Simulation summary

revTPSS gives RbAlAsH (P63mc) (on the lattice of RbAlPH) a hole conductivity effective mass (directional harmonic mean) of 0.353 m_e.
GFN1-xTB (tight binding) gives hexagonal diamond Si (P6$_{3}$/mmc) a hole conductivity effective mass (directional harmonic mean) of 0.380 m_e. Measurements on Si (diamond, Fd-3m) find a hole mass of 0.52 m_e (300 K).
LAK gives monoclinic Ga$_{8}$AsP$_{3}$Sb$_{4}$ (C2) a hole conductivity effective mass (directional harmonic mean) of 0.180 m_e.
LDA gives MgCu2F8 (I422) a hole conductivity effective mass (directional harmonic mean) of 3.500 m_e.
LAK predicts that Ga2AlB2N5 (R3m) (at 9 GPa) has a hole conductivity effective mass (directional harmonic mean) of 0.754 m_e.
r²SCAN+D3(BJ) gives trigonal Sn$_{4}$SiS$_{4}$Se$_{6}$ (P3m1) a hole conductivity effective mass (directional harmonic mean) of 0.587 m_e.
LDA gives Mg2Al2Se5 (P-3m1) (at 2 GPa) a hole conductivity effective mass (directional harmonic mean) of 0.575 m_e.
HSE06 gives monoclinic TiBaS$_{4}$ (C2/c) (remark: doubtful) a hole conductivity effective mass (directional harmonic mean) of 1.107 m_e.